First-principles data

We ran PBE on CuPdNiSn (#216) and found that its computed E_gap is 0.0 eV.